First-principles data

When BaCa(CO3)2 (R-3) is calculated with r2SCAN meta-GGA, the total magnetic moment per atom is 0.0 μ_B/atom.
When monoclinic Na3Sc7S12 (P2/m) is calculated with r2SCAN meta-GGA, the density is 2.80 g/cm³ and the atomisation energy per atom is 5.12 eV atom⁻¹.
We ran r2SCAN+rVV10 on trigonal Cs2Ge2Br3Cl3 (P3m1) (remark: without LO-TO splitting) and found that its highest phonon wavenumber at q = 0 (without LO–TO splitting) is 267 1/cm.
When vacancy-ordered double perovskite cesium platinum iodide (temperature: 300) is calculated with r2SCAN+rVV10, the four-phonon (4ph) share of scattering among the phonons responsible for heat transport at 300 K from the Peierls–Boltzmann equation in r2SCAN is 17 % and the r2SCAN BTE mean free path Λ50 at 50% thermal conductivity accumulation at 300 K is 9.2 nm.